DFT results

crystal & space group & system & method & remark & result \\
\hline
ZrSe$_{2}$/CuBiP$_{2}$Se$_{6}$ heterostructure (monolayer on polar monolayer) & - & √3×√3 on 1×1 cells, rotated by 30°, the polar layer strained to fit, the polar layer's dipole away from ZrSe2, which lies on its side without the Cu & rev-vdW-DF2 & not checked against measurements & electrostatic potential step (vacuum above minus below) -0.462 V \\
CoSi2 & Fm-3m & H trapped at a vacancy of Co & r2SCAN+rVV10 on rescaled r2SCAN geometries & not checked against measurements & log10 of the vacancies per host atom needed to trap half of the H (100 °C) -6.7; log10 of the vacancies per host atom needed to trap half of the H (400 °C) -4.0; log10 of the vacancies per host atom needed to trap half of the H (800 °C) -2.8 \\
regular Ga-O bond near the interface of HfO$_{2}$ on GaN(0001) & - & 0.0 Å into the GaN from interface 1, the Ga face, (0001), of GaN against HfO2, total charge 0, reaction: among the atoms of Ga-O + H2, a step that breaks O-Hf, O-Hf, Hf-O, Hf-O, Hf-H, Hf-O, O-Hf and H-H and forms O-H, O-Hf, Hf-O, O-Hf, Hf-O, Hf-O, Hf-H and Hf-O & HISS & one path at one site in one model; may include a change elsewhere in the stack; not checked against measurements & reaction energy (final less initial state) -0.19 eV \\
Al$_{2}$Pt & Fm$\bar{3}$m & vacancy-mediated Mn diffusion, on Al's site, paired with a vacancy of Al & DFT-r2SCAN & not checked against measurements; activation energies built on it missed their lab check & migration barrier (in all three dimensions) 1.03 eV; top of the highest hop in which the guest moves (above the lowest guest-vacancy pair) 0.71 eV \\
amorphous indium zinc oxide with an atomic In:Zn ratio of 2:1 & - & In atom (bonded to 5 O; 3.76 Å from the defect) at an O vacancy holding two H (charge +2; as one H on metal and a hydroxyl; the missing O was bonded to 4 In; nearest metals In at 1.9 Å, In at 2.4 Å, In at 2.5 Å, In at 2.9 Å and Zn at 3.5 Å) & DFT-r2SCAN & such values missed their lab check, which had only other elements; a learned potential made the glass & quadrupole coupling C_Q of ¹¹⁵In 295 MHz; field-gradient asymmetry η 0.46 \\
gaseous Rh(CH2CHCHCH2)I & - & - & ωB97X-D3(BJ) & - & dipole moment 5.59 D \\
silicon (100)-(2×1) with a single hydrogen on each dimer atom & - & etch step (*Si)2SiI2 + I(g) → (*Si)SiI3 + *Si• (I• breaking the Si-Si back bond; once the site has reacted with 1 HI), 1.18 nm² cell & rev-vdW-DF2//r2SCAN+rVV10 & r2SCAN+rVV10 missed its lab check on barriers; a barrierless path may exist; a structure isn't fully relaxed; its electronic state is in doubt; semilocal DFT tends to lower or remove radicals' barriers; without the halogen atom's spin-orbit coupling & transition-state energy (relative to the separated reactants) -0.59 eV \\
MoN & Pnma & C trapped at a vacancy of Mo & RPBE on rescaled r2SCAN geometries & not checked against measurements & log10 of the vacancies per host atom needed to trap half of the C (100 °C) -7.7; log10 of the vacancies per host atom needed to trap half of the C (400 °C) -4.2; log10 of the vacancies per host atom needed to trap half of the C (800 °C) -2.5 \\
pristine β-Si$_{3}$N$_{4}$(0001) & - & O atom (bonded to C; O-C 1.16 Å) of intact adsorbed dicobalt hexacarbonyl tert-butylacetylene, coverage 0.67 per nm² & r2SCAN ΔSCF on r2SCAN+rVV10 geometries & its lab check passed, but had no case like this; the surface is metastable, as it has a lower form; partly dissociated, with a bond stretched by over 18%; at best metastable, as a reacted form is lower; a bond of the surface opens & core-level O 1s binding energy (from the vacuum level of the adsorbate-free surface, calibrated to one measured line) 537.69 eV \\
amorphous indium gallium zinc oxide with an atomic ratio of In:Ga:Zn = 10:1:1 & - & O atom (of a hydroxyl; neighbours In at 2.01 Å (which has 5 O), In at 2.16 Å (6 O), In at 2.49 Å (5 O); H at 1.043 Å; 1.04 Å from the defect) at interstitial H (charge +1; as a hydroxyl; nearest metals In at 2.5 Å, In at 2.6 Å, In at 2.6 Å, In at 2.7 Å and In at 3.2 Å) & LAK on r2SCAN geometries & such values missed their lab check; a learned potential made the glass; the sign means little, as η is near 1 & quadrupole coupling C_Q of ¹⁷O -3.58 MHz; field-gradient asymmetry η 0.80 \\
BN & F-43m & Mg on B's site next to interstitial H, charge +1, spin 1/2, about Cs symmetry, nucleus: N with 3 B at 1.50 to 1.52 Å and 1 Mg at 1.83 Å, 2.99 Å from the atom with the most spin, mean of 2 alike & r2SCAN on HSE06 geometries & probably depends on the cell's size; in a test radical the isotropic part was over 25% off the all-electron value & isotropic ¹⁴N hyperfine coupling a 2.31 MHz; axial ¹⁴N hyperfine coupling b (A∥ = a + 2b) 2.83 MHz \\
CH$_{2}$CHCH* → CH$_{2}$CHC* + H* on Pt(111) & - & - & RPBE//rev-vdW-DF2 & not checked against measurements & reaction energy (each species adsorbed separately) -0.03 eV \\
amorphous gallium zinc oxide with an atomic Ga:Zn ratio of 2:1 & - & O atom (bonded to 2 Ga and 1 Zn; 3.11 Å from the defect) at an O vacancy (charge 0; the missing O was bonded to 2 Ga and 1 Zn; nearest metals Ga at 1.4 Å, Zn at 1.7 Å, Ga at 1.8 Å, Zn at 3.3 Å and Ga at 3.5 Å) & HSE06 on r2SCAN geometries & such values missed their lab check; a learned potential made the glass & quadrupole coupling C_Q of ¹⁷O 5.16 MHz \\
(0001)-oriented α-Al$_{2}$O$_{3}$ with its surface hydroxylated to 15.3 bridging OH per nm² & - & C atom (in a molecule with no bond to the surface; bonded to 2 H and 2 C; one of 2 alike) of intact adsorbed trimethyl(pyrrolidino)silane, coverage 0.73 per nm² & PBEsol ΔSCF on r2SCAN+rVV10 geometries & not checked against measurements & core-level C 1s binding-energy shift (relative to C bonded to 2 H and 2 C in gaseous SiMe3(NC4H8)) -0.95 eV \\
amorphous gallium zinc oxide with an atomic Ga:Zn ratio of 5:1 & - & Ga atom (bonded to 4 O; to 5 O without the defect; 2.37 Å from the defect) at an O vacancy with one H 3.9 Å away (charge +1; as H on metal; the missing O was bonded to 3 Ga; the metals nearest to the vacant site are Ga at 1.8 Å, Ga at 2.1 Å, Ga at 2.4 Å, Ga at 2.9 Å and Ga at 3.2 Å) & DFT-r2SCAN & not checked against measurements; a learned potential made the glass; without the cell's charged background, about 0.2 eV higher per unit of positive charge; with the core hole its sign may differ & initial-state Ga 1s binding-energy shift (relative to its element's mean in the defect-free film) 0.76 eV; initial-state Ga 1s binding-energy shift (relative to the same atom without the defect) 0.50 eV \\
Pd$_{2}$Si & P$\bar{6}$2m & vacancy-mediated Zn diffusion, on Pd's site, paired with a vacancy of Pd & optB86b-vdW on r2SCAN geometries & not checked against measurements & solute-vacancy binding energy (positive if they attract) 0.12 eV \\
hydroxylated wurtzite ZnO(10$\bar{1}$0) slab with surface densities of 3.0 terminal OH, 3.0 bridging OH and 3.0 H$_{2}$O per nm² & - & C atom (in C4H12NSi; bonded to 3 H and C; one of 2 alike) of the adsorbed product of the step O-H* + SiH2(NEt2)2 → O-SiH2(NEt2)* + HNEt2, coverage 0.75 per nm² & HSE06 ΔSCF on r2SCAN+rVV10 geometries & its lab check passed, but had no case like this; the product may have lower forms & core-level C 1s binding energy (from the vacuum level of the adsorbate-free surface, calibrated to one measured line) 289.47 eV \\
tetragonal P4mm PbTiO$_{3}$(001) ferroelectric capacitor with Fe(001) electrodes under short-circuit boundary conditions & - & 17 cation planes thick, ending in PbO, bcc Fe strained to fit the film, abrupt single-domain model, planes counted from the interface that the polarization points away from & r2SCAN+rVV10 & not checked against measurements & out-of-plane polar cation-anion offset in cation plane 7 0.41 Å; out-of-plane polar cation-anion offset in cation plane 8 0.30 Å; out-of-plane polar cation-anion offset in cation plane 9 0.41 Å; out-of-plane polar cation-anion offset in cation plane 10 0.30 Å; out-of-plane polar cation-anion offset in cation plane 11 0.40 Å; out-of-plane polar cation-anion offset in cation plane 12 0.30 Å \\
MoO$_{2}$Cl$_{2}$ adsorbate on the clean (10$\bar{1}$0) surface of ruthenium & - & coverage 1.09 per nm², reacted: split into MoO2Cl (on Ru) and Cl (on Ru), 1 Mo-Cl bond opened & vdW-DF2 & the same calculation in r2SCAN+rVV10 missed its lab check; other products may be lower & reactive adsorption energy from the gas (negative if exothermic) -3.14 eV \\
amorphous InGaZn$_{4}$O$_{7}$ capped with amorphous Al$_{2}$O$_{3}$ & - & Al atom (bonded to 4 O at 1.82 to 2.09 Å and 1 Zn at 2.77 Å; 1.9 Å from the defect's centre; 0.1 Å into the amorphous InGaZn4O7 from the interface) at an O vacancy (charge 0; 0.1 Å into the amorphous Al2O3 from the interface) in a stack & PBEsol ΔSCF on HSE06 geometries & atoms' shifts narrowly missed their lab check; one small model of the interface; includes a wider rearrangement of the stack; the frozen core made Al's shifts 12% off in test molecules; includes this model's interface dipole & core-level Al 2p binding-energy shift (relative to the mean line inside the amorphous Al2O3 without the defect) -0.23 eV; initial-state part of the Al 2p shift (relative to the mean line inside the amorphous Al2O3 without the defect) 0.64 eV; final-state (screening) part of the Al 2p shift (relative to the mean line inside the amorphous Al2O3 without the defect) -0.87 eV \\
molybdenum replacing one tantalum atom 3.7 Å below the nitrogen-terminated (10$\bar{1}$1) face of ε-phase TaN & - & - & rev-vdW-DF2 & this method missed its lab check on pure metals & substitution energy (Mo taken from solid Mo, Ta returned to solid Ta) 2.00 eV \\
a single Zr adatom on Ir(111) & - & - & r2SCAN+rVV10 & - & distance to the nearest Ir atom (at the easiest hop's saddle) 2.42 Å; height above the clean surface's outermost atom (at the easiest hop's saddle) 1.97 Å; Bader charge (at the easiest hop's saddle) 1.48 e; magnitude of its Hirshfeld spin moment (at the easiest hop's saddle) 0.00 μB \\
w-AlN & - & Si$_{\mathrm{Al}}$-Zn$_{\mathrm{Al}}$ pair, charge 0, atom: N with 1 Si at 1.73 Å, 2 Al at 1.89 to 1.90 Å and 1 Zn at 2.08 Å, 1.7 Å from the defect & PBEsol ΔSCF on r2SCAN geometries & such values missed their lab check & core-level N 1s binding-energy shift (relative to the perfect crystal) 0.25 eV \\
Zn$_{3}$MgSe$_{4}$ & P$\bar{4}$3m & point defect Hf$_{\mathrm{Mg}}$, an ordered alloy, with the pure elements as reservoirs & r2SCAN with HSE06 band edges & not checked against measurements & formation energy with Fermi level in mid gap 0.97 eV; most stable charge with Fermi level in mid gap 2 e \\